A surface W atom (bonded to 2 O and 10 W, and to O of the adsorbate; 1.1 Å below the adsorbate-free surface's top heavy atom) beside the adsorbed product of the step MeOH → OMe* + H* (MeOH dissociates at a bond to H) on W(110), with half a layer of O in threefold hollows (2×1) (coverage 0.88 per nm²) was studied in PBEsol ΔSCF on r²SCAN+rVV10 geometries (remark: its lab check passed, but had no case like this; the product may have lower forms), where its core-level W 4f7/2 binding energy (from the Fermi level, calibrated to one measured line) equals 31.89 eV and its core-level W 4f7/2 binding-energy shift (relative to the substrate's own line) equals 0.50 eV.